At the r2SCAN shifted to the HSE06 gap level, K2NaScO3 (Cmme) shows an onset of direct absorption at 1 per μm of 4.67 eV, a calculated onset above band gap of 0.43 eV, an onset of direct absorption at 10 per μm of 5.85 eV, a direct absorption at 589 nm of 0.00 per μm and an efficiency of an ideal solar cell 0.5 μm thick by direct absorption of 0.0 %.
At the r2SCAN shifted to the HSE06 gap level, BaNd2PtO5 (P4/mbm) (remark: 4f levels left out) shows an onset of direct absorption at 1 per μm of 3.95 eV, a calculated onset above band gap of 0.18 eV, an onset of direct absorption at 10 per μm of 4.25 eV, a direct absorption at 589 nm of 0.00 per μm and an efficiency of an ideal solar cell 0.5 μm thick by direct absorption of 0.0 %.